- tetragonal Bi₂O₂Se(101) surface (No. 139), d_slab = 7.5 Å: DFT (PBE) average nearest-neighbour interatomic distance 2.328 Å, slab thickness between the outermost nuclei 5.870 Å, closest atom–atom distance 2.172 Å
- Hf2Zr3CN4 (R-3m), Ta substituting for Zr (site 1 of 2), 16.7% Ta: DFT (r2SCAN) a 3.229 Å, lattice constant c 39.45 Å, average nearest-neighbor distance at the 6-coordinate dopant site 2.224 Å, ΔV/V (per-atom volumes) -1.320 %
- CuAl7 (Cmmm): EAM (force field) atomic volume 15.3 Å3/atom
- rhombohedral Mg₂Zn₅O₇ (No. 160), V_O× defect (site 6 of 7), supercell size: 42 atoms, reference: pure elements: DFT (PBEsol) (remark: doubtful: it includes the strain energy of another functional's geometry) formation energy E_f 4.50 eV
- hexagonal Cu₂Au₇Zn₃ (No. 189): DFT (PBE) calculated density 14.47 g cm⁻³, average nearest-neighbour interatomic distance 2.757 Å, a 5.047 Å, lattice constant c 8.857 Å, mean Cu–neighbor distance (12 nearest neighbors) 2.861 Å, mean Au–neighbor distance (12 nearest neighbors) 2.852 Å
- tetragonal ordered YSc₀.₅In₀.₅N₂ (No. 119): DFT (r2SCAN) bulk modulus K 179 GPa
- hexagonal HfC (No. 186), vanadium substitutional on Hf (3-fold site), dopant: V, 25%: DFT (r2SCAN) calculated largest E_g near the Fermi energy 0.566 eV, calculated HOMO-LUMO energy gap ΔE_HL 0.000 eV
- PbS, free-standing 2D crystal: DFT-LDA E_vac − E_CBM 3.07 eV
- tetragonal PtCuAl₄(100) surface (No. 97), d_slab = 9.1 Å: PET-OMAD-S (machine-learned potential) specific surface energy 1.47 J m⁻²
- tetragonal TiCrN₂ (No. 123): MACE-MPA-0 (machine-learned potential) (remark: without LO-TO splitting) maximum zone-center phonon frequency (no LO-TO splitting) 415 cm^-1
- rhombohedral AgAu₄CuSn₆ (No. 146): DFT (PBEsol) (remark: doubtful: the cell and its end members may not have kept one structure) ΔE_mix vs. R3̄ Au₅CuSn₆ and R3̄ Ag₅CuSn₆ -0.322 meV per atom
- monoclinic Pt₆STe₅(010) surface (No. 8), d_slab = 5.8 Å: DFT (PBE) D(E) averaged from about 0.2 eV below to about 0.2 eV above E_F 0.482 states/eV per atom
- t-ZrO₂, Bi_Zr defect, substituted fraction x = 1/8: DFT (PBE) total spin magnetic moment of the cell 0.999 μB, maximum local spin moment 0.169 μB
- LiInSe2 (Pna21), neutral In vacancy, 32-atom cell: DFT (r2SCAN) total spin magnetic moment of the cell 1 μB, maximum local spin moment 0.273 μB
- rhombohedral In₂S₃(101̄1) surface (No. 167), d_slab = 11.0 Å: WC (remark: doubtful: it includes the strain energy of another functional's geometry) specific surface energy 0.46 J m⁻²
- orthorhombic Zn₃S₂Se(010) surface (No. 44), d_slab = 11.6 Å: optB88-vdW calculated smallest valence-to-conduction band gap at the same k-point 1.914 eV